First-principles data

At the r2SCAN+rVV10 level, boron(III) fluoride (No. 14) shows a ∂Eg/∂p of 140 meV/GPa, a calculated volume deformation potential of the band gap aV of -1.52 eV, a calculated hydrostatic deformation potential of the lowest direct gap (dE/d ln V) of -2.03 eV and a bulk modulus B of 10.9 GPa.

At the r2SCAN+rVV10 level, C21H18O7 (P1) shows a ∂Eg/∂p of -54.5 meV/GPa, a calculated volume deformation potential of the band gap aV of 0.63 eV, a calculated hydrostatic deformation potential of the lowest direct gap (dE/d ln V) of 0.66 eV and a bulk modulus B of 11.5 GPa.

At the DFT-r2SCAN level, H5 Pt1 Rb3 (No. 127) shows a ∂Eg/∂p of -79.5 meV/GPa, a calculated volume deformation potential of the band gap aV of 1.32 eV, a calculated hydrostatic deformation potential of the lowest direct gap (dE/d ln V) of 0.94 eV and a bulk modulus B of 16.6 GPa.

According to r2SCAN+rVV10, Cl4 Fr2 Hg1 (No. 139) has a ∂Eg/∂p of -184 meV/GPa, a calculated volume deformation potential of the band gap aV of 3.74 eV, a calculated hydrostatic deformation potential of the lowest direct gap (dE/d ln V) of 0.41 eV and a bulk modulus B of 20.3 GPa.

According to DFT-r2SCAN, Ga2(TeO3)3·3H2O (R3c) has a ∂Eg/∂p of -36.3 meV/GPa, a calculated volume deformation potential of the band gap aV of 1.81 eV, a calculated hydrostatic deformation potential of the lowest direct gap (dE/d ln V) of 1.74 eV and a bulk modulus B of 49.9 GPa.

At the r2SCAN+rVV10 level, digallium pentatelluride (No. 36) shows a ∂Eg/∂p of -48.3 meV/GPa, a calculated volume deformation potential of the band gap aV of 0.89 eV and a bulk modulus B of 18.5 GPa.

According to r2SCAN+rVV10, C7H4N3OTl (No. 2) has a ∂Eg/∂p of -132 meV/GPa, a calculated volume deformation potential of the band gap aV of 2.01 eV, a calculated hydrostatic deformation potential of the lowest direct gap (dE/d ln V) of 0.84 eV and a bulk modulus B of 15.2 GPa.

At the r2SCAN+rVV10 level, Ge1 O1 Rb2 Se2 (No. 12) shows a ∂Eg/∂p of 38.2 meV/GPa, a calculated volume deformation potential of the band gap aV of -0.51 eV, a calculated hydrostatic deformation potential of the lowest direct gap (dE/d ln V) of -0.90 eV and a bulk modulus B of 13.3 GPa.

At the DFT-r2SCAN level, Cu1 Dy3 Ge1 S7 (No. 173) (remark: 4f levels left out) shows a ∂Eg/∂p of 24.0 meV/GPa, a calculated volume deformation potential of the band gap aV of -1.56 eV, a calculated hydrostatic deformation potential of the lowest direct gap (dE/d ln V) of -1.60 eV and a bulk modulus B of 64.8 GPa.

At the DFT-r2SCAN level, Li4BaCu3F12 (Im-3) shows a ∂Eg/∂p of -4.1 meV/GPa, a calculated volume deformation potential of the band gap aV of 0.29 eV, a calculated hydrostatic deformation potential of the lowest direct gap (dE/d ln V) of 0.31 eV, a volume scaling exponent of the magnetic moment of 0.05 and a bulk modulus B of 69.6 GPa.

At the r2SCAN+rVV10 level, C8H7CuO2S (Pc) shows a ∂Eg/∂p of 16.5 meV/GPa, a calculated volume deformation potential of the band gap aV of -0.33 eV, a calculated hydrostatic deformation potential of the lowest direct gap (dE/d ln V) of -0.33 eV and a bulk modulus B of 20.0 GPa.

According to DFT-r2SCAN, alpha-hafnium oxyphosphate has a ∂Eg/∂p of 26.1 meV/GPa, a calculated volume deformation potential of the band gap aV of -1.84 eV, a calculated hydrostatic deformation potential of the lowest direct gap (dE/d ln V) of -0.83 eV and a bulk modulus B of 70.5 GPa.

According to r2SCAN+U, Bi3 Mn1 O7 (No. 6) has a ∂Eg/∂p of 0.3 meV/GPa, a calculated volume deformation potential of the band gap aV of -0.03 eV, a calculated hydrostatic deformation potential of the lowest direct gap (dE/d ln V) of 0.41 eV, a volume scaling exponent of the magnetic moment of 0.34 and a bulk modulus B of 90.5 GPa.

According to DFT-r2SCAN, La3AlVS7 (P63) has a ∂Eg/∂p of 21.9 meV/GPa, a calculated volume deformation potential of the band gap aV of -1.28 eV, a calculated hydrostatic deformation potential of the lowest direct gap (dE/d ln V) of -1.32 eV, a volume scaling exponent of the magnetic moment of 0.18 and a bulk modulus B of 58.4 GPa.

According to DFT-r2SCAN, F6 Rb2 Se1 (No. 164) has a ∂Eg/∂p of -19.1 meV/GPa, a calculated volume deformation potential of the band gap aV of 0.54 eV, a calculated hydrostatic deformation potential of the lowest direct gap (dE/d ln V) of -0.08 eV and a bulk modulus B of 28.1 GPa.

According to r2SCAN+rVV10, C1 I2 Lu2 (No. 164) has a ∂Eg/∂p of -66.1 meV/GPa, a calculated volume deformation potential of the band gap aV of 2.33 eV, a calculated hydrostatic deformation potential of the lowest direct gap (dE/d ln V) of 1.04 eV and a bulk modulus B of 35.3 GPa.